First-principles data

harmonic transition-state theory on optB88-vdW//rev-vdW-DF2 gives CHCHCC(O)CH₂CH₂CC* + O* → CCHCC(O)CH₂CH₂CC* + OH* on Ir(100) (remark: the same calculation in rev-vdW-DF2 missed its lab check on barriers) a log10 of the forward reaction rate per site in s⁻¹ at unit coverages and 200 °C of 3.3, a log10 of the forward reaction rate per site in s⁻¹ at unit coverages and 300 °C of 5.0, a log10 of the forward reaction rate per site in s⁻¹ at unit coverages and 400 °C of 6.2 and a log10 kb (s⁻¹ per site, unit coverages) at 300 °C of 8.0.